DFT results

crystal; case; functional; remark; spacing of the (q/q−1) and (q+1/q) charge transition levels, U_eff = ε(q/q−1) − ε(q+1/q), at q = 0 [eV]
interstitial hydrogen near the Si(001)/SiO2 interface (model 2); 1.3 Å into the Si from interface 1, bonded to 2 Si at charge +1, bonded to 1 Si at charge -1; hybrid DFT (HSE06); "one site in one model; this method missed its lab check"; 0.33